Calculated properties

When the PbCdSeTe (11-20) surface (space group No. 160) (film thickness 8.7 Å) is calculated with DFT-PBE, the ionisation energy is 5.11 eV. When Cs2IBr (space group I4/mmm) (under -0.8% of biaxial strain in the (001) plane) is calculated with AM05, the theoretical largest energy gap near the Fermi level is 4.274 eV and the theoretical energy gap between occupied and unoccupied states is 4.274 eV.